Calculated properties

rev-vdW-DF2//r2SCAN+rVV10 predicts that HfCl4 adsorbed on a full inhibitor layer of pyrrole (bound by pyrrole → C4H4N* + ½ H2; 4.0 per nm²) on clean (111) surface of copper (supercell area of 1.48 nm²) (remark: not checked against measurements; the inhibitors move aside, over an unknown barrier) has an adsorption energy for molecular (undissociated) adsorption, negative if favorable of -0.90 eV. rev-vdW-DF2//r2SCAN+rVV10 gives RuO4 adsorbed on a full inhibitor layer of 1,2,4-triazole (bound by triazole + NH2* → C2H2N3* + NH3; 3.4 per nm²), less one molecule per cell, on non-crystalline Si$_3$N$_4$ with 4.3 surface NH$_2$ and 4.3 surface NH per square nanometer (supercell area of 1.16 nm²) (remark: not checked against measurements; one patch of a glass that a learned potential made; the slab has a lower form) an adsorption energy for molecular (undissociated) adsorption, negative if favorable of -0.52 eV. r2SCAN+rVV10 predicts that (cyclopentadienyl)tris(dimethylamido)hafnium adsorbed on a full inhibitor layer of hexanethiol (bound by HexSH → C6H13S* + ½ H2; 6.1 per nm²) on clean (110) surface of tungsten (supercell area of 1.48 nm²) (remark: not checked against measurements) has an adsorption energy for molecular (undissociated) adsorption, negative if favorable of -0.44 eV. rev-vdW-DF2//r2SCAN+rVV10 gives tricarbonyl(trimethylenemethane)ruthenium adsorbed on a full inhibitor layer of butylamine (bound by BuNH2 → C4H10N* + ½ H2; 5.6 per nm²), less one molecule per cell, on TiN (100), bare (supercell area of 1.78 nm²) (remark: not checked against measurements; its electronic state is in doubt) an adsorption energy for molecular (undissociated) adsorption, negative if favorable of -0.63 eV. rev-vdW-DF2//r2SCAN+rVV10 gives W(CO)6 adsorbed on amorphous SiO$_2$ with 4.1 OH/nm² (supercell area of 1.45 nm²) (remark: not checked against measurements; one patch of a glass that a learned potential made; the slab has a lower form) an adsorption energy for molecular (undissociated) adsorption, negative if favorable of -0.64 eV. optB88-vdW//r2SCAN+rVV10 gives tetrakis(dimethylamido)hafnium adsorbed on a full inhibitor layer of aniline (bound by aniline → aniline*; 1.8 per nm²) on bare Pt(111) (1.67 nm² cell) (remark: not checked against measurements) an adsorption energy for molecular (undissociated) adsorption, negative if favorable of -1.30 eV. optB88-vdW//r2SCAN+rVV10 gives (ethylcyclopentadienyl)(pyrrolyl)ruthenium adsorbed on a full inhibitor layer of butanethiol (bound by BuSH → C4H9S* + ½ H2; 5.7 per nm²), less one molecule per cell, on clean (0001) surface of ruthenium (supercell area of 1.57 nm²) (remark: not checked against measurements) an adsorption energy for molecular (undissociated) adsorption, negative if favorable of -0.88 eV. optB88-vdW//r2SCAN+rVV10 gives MoO2Cl2 adsorbed on a full inhibitor layer of acetylacetone (enol) (bound by Hacac + OH* → C5H7O2* + H2O; 3.0 per nm²) on hydroxylated ($\bar{1}$11) surface of monoclinic ZrO$_2$, with 4.5 bridging OH groups per nm² (supercell area of 1.33 nm²) (remark: not checked against measurements) an adsorption energy for molecular (undissociated) adsorption, negative if favorable of -0.72 eV. HSE06-D3(BJ)//r2SCAN+rVV10 gives dichlorodimethylsilane adsorbed on amorphous Al$_2$O$_3$ with 7.2 OH/nm² (supercell area of 1.11 nm²) (remark: not checked against measurements; one patch of a glass that a learned potential made; the slab has a lower form) an adsorption energy for molecular (undissociated) adsorption, negative if favorable of -0.99 eV. ωB97M-V//r2SCAN+rVV10 predicts that SiH4 adsorbed on amorphous HfO$_2$ with 6.7 OH/nm² (supercell area of 1.19 nm²) (remark: not checked against measurements; one patch of a glass that a learned potential made) has an adsorption energy for molecular (undissociated) adsorption, negative if favorable of -0.45 eV. r2SCAN+rVV10 predicts that bis(ethylcyclopentadienyl)ruthenium adsorbed on a full inhibitor layer of butanethiol (bound by BuSH + OH* → C4H9S* + H2O; 2.7 per nm²) on amorphous TiO$_2$ with 4.1 OH/nm² (supercell area of 1.46 nm²) (remark: not checked against measurements; one patch of a glass that a learned potential made) has an adsorption energy for molecular (undissociated) adsorption, negative if favorable of -0.84 eV.